Compound, Space group, System, Theory, Result
Cl2Co, -, "sheet, bilayer, one layer rotated by 180°, Cl over deeper-lying Cl", rev-vdW-DF2, lattice constant a 3.475 Å; mean distance to the nearest neighbour 2.415 Å; height between the outermost atoms 8.438 Å; spacing of the two layers' centres 5.747 Å
ordered Sn0.5Ge0.5S, Cm, -, WC, theoretical band gap 0.26 eV